Calculated properties

According to HISS, the N_O defect in a-Ga-Zn-O (Ga/Zn = 2/1) (at an O site originally bonded to Ga at 1.83 Å, Ga at 1.94 Å, Zn at 2.09 Å, Fermi level at the conduction band minimum, against ½N2 and ½O2) (remark: a learned potential made the glass; not checked against measurements, and a related check on crystals missed; one site in one model) has a defect formation energy E^f[X^q] for q = -1 of 3.34 eV.

At the HISS level, (N2)_i in amorphous In–Ga–Zn–O (In:Ga:Zn = 2:2:1) (at a site beside a void where it rests at charge 0 as an N2 molecule, with N bonded to no metal, and N bonded to no metal, Fermi level at the conduction band minimum, against N2 gas) (remark: a learned potential made the glass; not checked against measurements; without dispersion; one site in one model) shows a defect formation energy E^f[X^q] for q = 0 of 1.34 eV.